{"formula": "non-crystalline Si3N4 with 4.3 surface NH2 and 4.3 surface NH per square nanometer", "case": "reaction N-H* + Ru(PhEt)(Et-chd) → N-Ru(Et-chd)(PhEt·H)* (Ru(PhEt)(Et-chd) = (1-ethyl-1,4-cyclohexadiene)(ethylbenzene)ruthenium) at a full inhibitor layer of acetic acid (bound by AcOH + NH2* → C2H3O2* + NH3; 4.3 per nm²), less one molecule per cell,, 1.16 nm² cell, gas at 10 Pa", "xc": "transition-state theory on HSE06-D3(BJ)//r2SCAN+rVV10", "remark": "not checked against measurements; a spectator ligand has slipped on or left its metal; an unconfirmed saddle; crowded by its periodic images; its edge-sharing tetrahedra may be unusually reactive; one patch of a glass that a learned potential made; the product can fall back, so it assumes a further step that takes 1 s; the slab has a lower form; with estimated vibrations", "log₁₀ of the net reaction rate per surface site (s⁻¹) at 150 °C, side reactions ignored": -28.9, "log₁₀ of the net reaction rate per surface site (s⁻¹) at 250 °C, side reactions ignored": -26.4, "log₁₀ of the net reaction rate per surface site (s⁻¹) at 350 °C, side reactions ignored": -24.7}
{"formula": "clean copper (111) surface", "case": "reaction IMe → C5H7N2* + H* (by C-H scission; IMe = 1,3-dimethylimidazol-2-ylidene), 0.88 nm² cell, gas at 10 Pa", "xc": "transition-state theory on optB88-vdW//r2SCAN+rVV10", "remark": "r2SCAN+rVV10 missed its lab check on sticking probabilities; assumes that the H is carried off", "log₁₀ of the net reaction rate per surface site (s⁻¹) at 150 °C, side reactions ignored": -0.9, "log₁₀ of the net reaction rate per surface site (s⁻¹) at 250 °C, side reactions ignored": 1.6, "log₁₀ of the net reaction rate per surface site (s⁻¹) at 350 °C, side reactions ignored": 2.1, "log₁₀ of the net reaction rate per surface site (s⁻¹) at 450 °C, side reactions ignored": 1.8}
{"formula": "clean ruthenium (0001) surface", "case": "reaction HfCp(NMe2)3 → C11H22HfN3* + H* (by C-H scission; HfCp(NMe2)3 = (cyclopentadienyl)tris(dimethylamido)hafnium) at a full inhibitor layer of hexafluoroacetylacetone (enol) (bound by Hhfac → C5HO2F6* + ½ H2; 2.5 per nm²), less one molecule per cell,, 1.57 nm² cell, gas at 10 Pa", "xc": "transition-state theory on r2SCAN+rVV10", "remark": "not checked against measurements; a product has no bond to the surface, and might desorb; assumes that the H is carried off; with estimated vibrations", "log₁₀ of the net reaction rate per surface site (s⁻¹) at 150 °C, side reactions ignored": 1.5, "log₁₀ of the net reaction rate per surface site (s⁻¹) at 250 °C, side reactions ignored": 3.6, "log₁₀ of the net reaction rate per surface site (s⁻¹) at 350 °C, side reactions ignored": 4.0}
{"formula": "methylated a-SiO2 (SiOCH model) with 2.8 Si-CH3 and 1.4 OH per nm²", "case": "reaction O-H* + CoCp(CO)2 → O-Co(CO)2* + CpH (CoCp(CO)2 = dicarbonyl(cyclopentadienyl)cobalt), 1.45 nm² cell, gas at 10 Pa", "xc": "transition-state theory on HSE06-D3(BJ)//r2SCAN+rVV10", "remark": "r2SCAN+rVV10 missed its lab check on sticking probabilities; a structure isn't fully relaxed; one patch of a glass that a learned potential made; the slab may have a lower form", "log₁₀ of the net reaction rate per surface site (s⁻¹) at 150 °C, side reactions ignored": -12.9, "log₁₀ of the net reaction rate per surface site (s⁻¹) at 250 °C, side reactions ignored": -10.6, "log₁₀ of the net reaction rate per surface site (s⁻¹) at 350 °C, side reactions ignored": -9.1, "log₁₀ of the net reaction rate per surface site (s⁻¹) at 450 °C, side reactions ignored": -7.9}
{"formula": "clean cobalt (0001) surface", "case": "reaction aniline → NHPh* + H* (by N-H scission), 0.84 nm² cell, gas at 10 Pa", "xc": "transition-state theory on r2SCAN+rVV10", "remark": "this method missed its lab check on sticking probabilities; assumes that the H is carried off", "log₁₀ of the net reaction rate per surface site (s⁻¹) at 150 °C, side reactions ignored": 4.2, "log₁₀ of the net reaction rate per surface site (s⁻¹) at 250 °C, side reactions ignored": 4.4, "log₁₀ of the net reaction rate per surface site (s⁻¹) at 350 °C, side reactions ignored": 4.3, "log₁₀ of the net reaction rate per surface site (s⁻¹) at 450 °C, side reactions ignored": 4.3}
{"formula": "a-Al2O3 with an OH site density of 7.2 sites/nm²", "case": "reaction MoCl5 → MoCl4* + Cl* at a full inhibitor layer of butanoic acid (bound by nPrCOOH + OH* → C4H7O2* + H2O; 4.5 per nm²), less one molecule per cell,, 1.11 nm² cell, gas at 10 Pa", "xc": "transition-state theory on rev-vdW-DF2//r2SCAN+rVV10", "remark": "not checked against measurements; no saddle was found; one patch of a glass that a learned potential made; the product can fall back, so it assumes a further step that takes 1 s; the products lie above the transition state; the reference layer relaxed to a lower form; the slab has a lower form; with estimated vibrations", "log₁₀ of the net reaction rate per surface site (s⁻¹) at 250 °C, side reactions ignored": -14.3, "log₁₀ of the net reaction rate per surface site (s⁻¹) at 400 °C, side reactions ignored": -14.2, "log₁₀ of the net reaction rate per surface site (s⁻¹) at 550 °C, side reactions ignored": -14.1}
{"formula": "W native oxide, modeled as a-WO3 with 4.1 OH/nm²", "case": "reaction O-[C3H9Si]* + MoCl5 → O-MoCl4* + [C3H9Si]Cl at a full inhibitor layer of (dimethylamino)trimethylsilane (bound by SiMe3(NMe2) + H* → SiC3H9* + C2H7N; 2.7 per nm²), less one molecule per cell,, 1.46 nm² cell, gas at 10 Pa", "xc": "transition-state theory on HSE06-D3(BJ)//r2SCAN+rVV10", "remark": "not checked against measurements; an unconfirmed saddle; one patch of a glass that a learned potential made; other bonds change too; with estimated vibrations", "log₁₀ of the net reaction rate per surface site (s⁻¹) at 250 °C, side reactions ignored": -22.7, "log₁₀ of the net reaction rate per surface site (s⁻¹) at 400 °C, side reactions ignored": -17.7, "log₁₀ of the net reaction rate per surface site (s⁻¹) at 550 °C, side reactions ignored": -14.5}
{"formula": "bare W(110)", "case": "reaction HfCp2Me2 → Hf(C5H5)2Me* + Me* (HfCp2Me2 = bis(cyclopentadienyl)dimethylhafnium) at a full inhibitor layer of bis(dimethylamino)dimethylsilane (bound by SiMe2(NMe2)2 → SiC4H12N* + C2H6N*; 1.3 per nm²), 1.48 nm² cell, gas at 10 Pa", "xc": "transition-state theory on rev-vdW-DF2//r2SCAN+rVV10", "remark": "not checked against measurements; an unconfirmed saddle; the inhibitors move aside, over an unknown barrier; the product can fall back, so it assumes a further step that takes 1 s; with estimated vibrations", "log₁₀ of the net reaction rate per surface site (s⁻¹) at 150 °C, side reactions ignored": -25.7, "log₁₀ of the net reaction rate per surface site (s⁻¹) at 250 °C, side reactions ignored": -23.9, "log₁₀ of the net reaction rate per surface site (s⁻¹) at 350 °C, side reactions ignored": -22.7}